Calculated properties

Formula & Case & Functional & Remark & Result \\
\hline
amorphous InGaZnO4 with 6.9 OH per nm² & band of the Al-O stretch of OH bonded to Al and In (mixed with the symmetric Al-C stretch of CH3 bonded to Al; 2 modes per cell) at the reacting site after the step O-H* + AlMe3 → O-AlMe2* + CH4, 1.2 nm² cell & r2SCAN+rVV10 & not checked against measurements; one small patch, and a learned potential made the glass; the product may have lower forms & infrared intensity per cell for polarization perpendicular to the surface 12 km/mol \\
hydroxylated MgO(111) with 13.1 bridging OH groups per nm² & band of the O-H stretch of OH bonded to three Mg (2 modes per cell) at the reacting site after the step O-H* + Hf(NMe2)4 → O-Hf(NMe2)3* + HNMe2, 0.9 nm² cell & DFT (PBEsol) & not checked against measurements; the product may have lower forms; rough, from few k-points & I$_{IR}$ per cell (in-plane, x + y) 16 km/mol \\